formula & space group & case & functional & remark & result & lab value \\
\hline
AlTa₃C₄ & C2/m & using the ZrTa₃C₄ cell parameters & rev-vdW-DF2 & - & average DOS within approximately ±0.2 eV of the Fermi level 0.259 states/eV per atom & - \\
ordered MgS₀.₆Se₀.₄ & Immm & - & DFT (LDA) & - & calculated minimum direct band gap 1.604 eV & - \\
HfSe3 & P21/m & -3% biaxial strain in the (001) plane, other dimensions held & DFT (r2SCAN) & doubtful: the smearing may have much effect on the result & power reflection coefficient at 589 nm 34.53 %; refractive index n (λ = 589 nm) 3.365; imaginary refractive index (589 nm) 1.226 & - \\
μ-W₆Fe₇ & - & - & DFT (LDA) & doubtful: it includes the strain energy of another functional's geometry & formation enthalpy -0.1 eV per atom & - \\
Sr₄In₆O₁₂S & I4̄3m & - & SevenNet-l3i5 (machine-learned potential) & - & lowest zone-center optical phonon frequency (negative if imaginary) 48.07 cm-1 & - \\
Mn₄HgGaC₂ & P6̄m2 & - & MACE-MPA-0 (machine-learned potential) & - & V/N 12 A^3/atom & - \\
Be2Zn3SSe4 & I-4m2 & - & DFT (PBEsol) & without LO-TO splitting & highest phonon wavenumber at q = 0 (without LO–TO splitting) 541 cm-1 & - \\
InSe & C2/m & -1% biaxial strain in the (100) plane & optPBE-vdW & - & conduction-band effective mass 0.21 m_e & unstrained InSe (phase not stated): electron mass 0.143 m_e \\